First-principles data

Task: estimate the rev-vdW-DF2//r²SCAN+rVV10 result for RuCp2 adsorbed on fluorinated bixbyite Y2O3(111), with 9.3 F per nm² (not dissociated, surface concentration 0.52E14 cm-2) (remark: not checked against measurements; one of several forms of this termination).
Answer: adsorption energy (negative if bound) -0.49 eV